We ran r2SCAN+rVV10 on ordered Hf$_{0.5}$Zr$_{0.5}$GeO$_4$ [Cm, #8] and found that its electron effective mass m* is 0.52 m0. When SrMg$_2$Sb$_2$O$_8$ [R-3, #148] (+1.5% biaxial strain in the (0001) plane) is calculated with DFT-PBEsol, the direction-averaged hole mass m$_h$ (harmonic mean) is 2.709 m0, the total energy per atom referenced to zero strain is 2.972 meV per atom and the half-trace of the in-plane stress tensor (compression negative) is 2.497 GPa. We ran DFT-r2SCAN on MgLa$_2$CrO$_6$ [R-3, #148] and found that its magnetization M is 0.20 μB/atom. We ran r2SCAN+SOC on MgCd2Sc6Pb3 [C2/m] and found that its DOS within ~0.4 eV of E$_F$ is 0.918 states/eV per atom.